Computed values

crystal	case	theory	remark	electronic energy of the quartet relative to the doublet [eV]
gaseous Co(SiH3)(CO)⁺	doublet, rearranged, cation of: carbonyl(silyl)cobalt	ωB97M-V//ωB97X-D3(BJ)	spin-contaminated	0.35